compound & space group & case & method & remark & DOS within ~0.4 eV of E$_F$ [states/eV per atom] \\
\hline
Ir2ZnGa & Fm-3m & Sn substituting for Ga, 1 in 8 & AM05 & doubtful & 0.281 \\
BiSbAs$_2$ & R3m & substitutional Mg impurity at the Sb site (Mg$_\text{Sb}$), 1 in 7 & HSE06+D3(BJ) & - & 0.134 \\
intermetallic Hf$_6$FeNi & C2/m & neutral Fe-site vacancy (V$_\text{Fe}$), 32-atom cell & r2SCAN meta-GGA & - & 1.038 \\
Ba2Au & I4/mmm & La substituting for Ba, 1 in 18 & GGA-PBEsol & - & 0.896 \\